{"compound": "CsRb₃KNaAs₂", "space_group": "P3m1", "method": "HSE06 hybrid DFT", "enthalpy of mixing ΔH_mix from the P6̄m2 end members Rb₄KNaAs₂ and Cs₄KNaAs₂ [meV/atom]": 2.833}